Within HISS, an O vacancy with 2 N in place of 2 O beside it near the interface of amorphous SiO$_2$ on amorphous InGaZnO$_4$ (0.3 Å deep in a-SiO$_2$, measured from interface 1) (remark: one site in one model; involves a charge at which two N have bonded as N2 or its anion; the defect moves or rebonds away from this site; includes a wider rearrangement of the stack; an unsure charge correction; the same calculation in HSE06 missed its lab check) is found to have a (+6/+4) charge transition level above the a-InGaZnO$_4$ VBM of 1.29 eV and a (+4/0) charge transition level above the a-InGaZnO$_4$ VBM of 2.61 eV.